Computed values

Within transition-state theory on RPBE//r²SCAN+rVV10, the etch step CF4(g) → CF3 (on 1 O) + F (on 1 Ga and 1 Zn) (CF4 breaking its C-F bond) on InGaZnO4 (amorphous, clean surface) (1.16 nm² cell) (remark: not checked against measurements; one patch of a glass that a learned potential made) is found to have a decadic logarithm of the barrier-crossing frequency per vacant site in s⁻¹ from the gas at 1 Torr and 25 °C of -37.0, a decadic logarithm of the barrier-crossing frequency per vacant site in s⁻¹ from the gas at 1 Torr and 250 °C of -20.1 and a decadic logarithm of the barrier-crossing frequency per vacant site in s⁻¹ from the gas at 1 Torr and 600 °C of -10.9.